{"formula": "a-SiO2 (4.1 OH/nm²)", "case": "reaction O-H* + HfI4 → O-HfI3* + HI, 1.45 nm² cell", "xc": "HSE06-D3(BJ)//r2SCAN+rVV10", "remark": "r2SCAN+rVV10 missed its lab check on barriers; one patch of a glass that a learned potential made; the adsorbed and transition states count from slightly different forms of the surface; the slab has a lower form", "activation energy from the adsorbed state [eV]": 0.70}
{"formula": "otherwise H-covered Si(001)-2×1 under −1.5% in-plane strain", "case": "reaction Cl* + H* → HCl(g) (recombinative desorption) with one atom from each of two neighbouring top atoms that aren't dimerised (SiH-Cl and SiH-H), 2.29 nm² cell", "xc": "ωB97M-V//r2SCAN+rVV10", "remark": "r2SCAN+rVV10 missed its lab check on barriers; a lower path may exist", "activation barrier [eV]": 2.33, "reverse activation energy from the adsorbed products [eV]": 1.50}